Calculated properties

Within r²SCAN, CaLa2CuAl3Ge2 (Amm2) is found to have a resistivity ρ at 300 K of 99.3 μΩ cm.